Simulation summary

crystal, case, theory, newly formed Al–Si bond distance in the final state [angstrom]
Si(110) with each surface Si atom capped by one hydrogen atom, "reaction Si-H* + AlMe3 → Si-AlMe2* + CH4 (ligand exchange on a hydrogen-ended surface), lateral cell size 1.25 nm²", r²SCAN+rVV10, 2.47